{"compound": "GaN", "system": "cadmium-indium pair (Cd(Ga)–In(Ga)), charge 0, spin 1/2, about Cs symmetry, nucleus: Cd with 4 N at 2.14 to 2.25 Å, part of the defect, 2.25 Å from the atom with the most spin", "method": "DD-PBE0 on HSE06 geometries", "remark": "the isotropic part lacks core polarization", "isotropic ¹¹¹Cd hyperfine coupling a [MHz]": 380, "axial ¹¹¹Cd hyperfine coupling b (A∥ = a + 2b) [MHz]": -44.2}